Calculated properties

Formula	Symmetry	Functional	Result
CaHf4O9	C2/m	HSE06	computed smallest valence-to-conduction band separation at the same k-point 3.36 eV; computed E_gap with SO coupling 3.36 eV
CuGaTeS	I212121	HSEsol	computed smallest valence-to-conduction band separation at the same k-point 1.36 eV; computed E_gap with SO coupling 1.22 eV; mass density 5.46 g/cm3; energy relative to the most stable decomposition products 63 meV/atom